Computed values

A neutral Si vacancy (site 3 of 5) in orthorhombic W4GeSi7 (space group Amm2) (24-site supercell) was studied in DFT (r2SCAN), where its mean outward shift of the defect site's first shell of neighbours equals -0.027 Å and its largest shift of a host atom equals 0.141 Å.

The neutral Sn self-interstitial in tetragonal Ag6InSn (space group P4/mmm) (32-site supercell) was studied in DFT (PBE) (remark: doubtful), where its density of states within about 0.4 eV of the Fermi level equals 0.317 states/eV per atom.

Within DFT (PBE), the (010) monoclinic SiGe surface (space group Cm) (7.9 Å slab, dangling bonds saturated with H) is found to have an ionization potential of 4.59 eV.

Within DFT (PBE), a two-dimensional (2D) nanosheet of MoWTe4 is found to have a lattice constant a of 3.476 Å, a lattice constant b of 6.331 Å, a mean distance to the nearest neighbour of 2.748 Å, a height between the outermost atoms of 4.153 Å, a mean distance from Mo to its 8 nearest neighbours of 2.798 Å and a mean distance from W to its 8 nearest neighbours of 2.795 Å.

the (101) tetragonal Co2B surface (space group I4/mcm) (6.4 Å thick film) was studied in DFT (LDA), where its net magnetic moment equals 0.63 μB per atom.

the (11-20) rhombohedral Al4C2Si surface (space group R-3m) (5.3 Å thick film) was studied in DFT (PBE), where its mean distance to the nearest neighbour equals 2.036 Å, its distance between the film's outermost nuclei equals 4.207 Å and its shortest distance between two atoms equals 1.928 Å.

Zr2CSn MAX phase (space group P63/mmc) was studied in DFT (PBE), where its density of states within about 0.4 eV of the Fermi level equals 0.389 states/eV per atom.

Within DFT (PBEsol), neutral H at an interstitial site in CuPt-ordered InAlP2 (28-site supercell) is found to have a largest shift of a host atom of 0.754 Å.

Within HSE06@PBE, the (001) surface of scheelite-type PbWO4 (space group I41/a) (6.1 Å film) is found to have an electron affinity of 3.35 eV.

the (11-20) hexagonal YGa2 surface (space group P6/mmm) (8.5 Å thick film) was studied in DFT (PBE), where its surface energy equals 1.18 J/m².

Vanadium on the Mo site (site 3 of 3) in monoclinic WMo3S4Se4 (space group Cm) (16.7% V-doped) was studied in PBE+D3(BJ), where its computed widest gap near the Fermi level equals 0.646 eV and its computed gap between filled and empty levels equals 0.000 eV.

Within DFT (PBE), the (11-20) rhombohedral LaY surface (space group R3m) (7.4 Å thick film) is found to have a work function of 2.82 eV.